First-principles data

HfNbC2 in Pmmn, (010) surface, 6.9 Å film by GGA-PBE => average nearest-neighbor distance 2.210 angstrom, film thickness (nucleus to nucleus) 4.633 angstrom, smallest interatomic separation 2.102 angstrom
PdZnAl in F-43m, (110) surface, 6.2 Å film by GGA-PBE => density of states N(E) averaged over approximately EF ± 0.2 eV 0.359 states/eV per atom
monoclinic PdIrGe in Pm by revTPSS => cell volume per atom 14.8 Å³ per atom
tetragonal TaNbC2 in P4/mmm, neutral missing C atom (V_C) (next to 2 Nb and 4 Ta), 32-site supercell by LDA => density of states N(E) averaged over approximately EF ± 0.4 eV 0.352 states/eV per atom
rhombohedral As3P in R-3m, Si atom occupying a P lattice site (Si_P), 1/8 substitution by GGA-PBEsol => energy of substitution 0.02 eV
orthorhombic IrPtGe2 in Pmn21, (100) surface plane, 3.7 Å thick by SevenNet-0 (machine-learned potential) => surface energy 0.93 J m⁻²
titanium oxybromide, Pt atom occupying a Ti lattice site (Pt_Ti) in a sheet, x_Pt = 12.5% by GGA-PBEsol (remark: doubtful: the average over energy may be far from the value at the Fermi level itself, and can even change the other way) => density of states N(E) averaged over approximately EF ± 0.4 eV 0.456 states/eV per atom
Li2PdH4 in I4/mmm by GGA-PBE => minimum optical phonon frequency ω_min at the Γ point (imaginary modes negative) 210.1 cm⁻¹
indium phosphide by PBE0@PBE => computed band gap 1.80 eV; vs experimental value: band gap 1.34 eV (zinc blende, 300 K)
orthorhombic Al4PAs3 in Pmm2, neutral Al-on-P antisite defect (Al_P), biaxial ε∥ = -2.4% on (001), 32 atoms/cell by HSE (remark: doubtful) => total spin moment ms of the cell 0.001 Bohr magnetons
BiSbSeTe2 in R3m, sheet, 3 layers by HSE => computed min. direct gap 0.289 eV
rutile tin dioxide in P42/mnm, (100) surface plane, 7.2 Å thick by MACE-MPA-0+D3(BJ) (machine-learned potential) => surface energy 1.48 J m⁻²
α-titanium aluminum carbide 312, Hf atom occupying a Ti lattice site (Hf_Ti) (3-fold site), 1/24 substitution by r²SCAN => lattice parameter a 3.079 angstrom, c 18.68 angstrom, mean distance between the dopant and its 3 nearest neighbours 2.172 angstrom, per-atom volume change ΔV/V0 0.884 %
Hf2Se3S, sheet by PET-OMAD-S (machine-learned potential) => E_mix (reference: HfS2 and HfSe2 sheets of the same type) -0.543 meV per atom
tetragonal barium zirconate in I4/mcm by HSE03 => computed band gap 4.43 eV; vs experimental value: BaZrO3 (cubic perovskite, Pm-3m): band gap 5.3 eV
Sn2GeSi in P3m1, In substituting for Sn (next to 4 Ge), 1 in 16 by GGA-PBE (remark: doubtful: it includes the strain energy of another functional's geometry) => energy of substitution 0.12 eV